First-principles data

Y2FeIrAl4 (Amm2) by DFT-r2SCAN → magnetic moment per atom 0.00 μ_B/atom
AgAlCr4S8 (F-43m) by DFT-r2SCAN → magnetic moment per atom 0.00 μ_B/atom
Zn2Rh5NiB2 (P4/mbm) by DFT-r2SCAN → magnetic moment per atom 0.15 μ_B/atom
Mo3P4O16 (P21/c) by r²SCAN+U → magnetic moment per atom 0.26 μ_B/atom
Na3MnTi2S6 (P-1) by DFT-r2SCAN → magnetic moment per atom 0.00 μ_B/atom
Os2PuSi2 (I4/mmm) by DFT-r2SCAN → magnetic moment per atom 1.10 μ_B/atom
Sc2Y3Sb3 (P63/mcm) by r²SCAN+rVV10 → magnetic moment per atom 0.19 μ_B/atom
Co4B2S6O25 (P-1) by r²SCAN+U → magnetic moment per atom 0.00 μ_B/atom
Fe2Sr2Ge2C (C2/m) by DFT-r2SCAN → magnetic moment per atom 0.00 μ_B/atom
LiPdI4O12 (P-1) by r²SCAN+rVV10 → magnetic moment per atom 0.00 μ_B/atom
InMnKI4 (P21/m) by r²SCAN+U+rVV10 → magnetic moment per atom 0.00 μ_B/atom
Y6CTe2 (P21/c) by r²SCAN+rVV10 → magnetic moment per atom 0.16 μ_B/atom
AuSc5Sb2 (Pbam) by DFT-r2SCAN → magnetic moment per atom 0.19 μ_B/atom
CsCeTeS (P-6m2) by r²SCAN+rVV10 → magnetic moment per atom 0.00 μ_B/atom
PdNi2CoN (P4/mmm) by DFT-r2SCAN → magnetic moment per atom 0.67 μ_B/atom
PbGaNpO5 (C2/c) by DFT-r2SCAN → magnetic moment per atom 0.25 μ_B/atom